{"compound": "hexagonal WPCl", "space_group": "P6̄m2", "system": "pressure: 1 GPa", "method": "PBE", "mean density of states in a window of roughly ±0.2 eV centred on EF [states/eV per atom]": 0.646}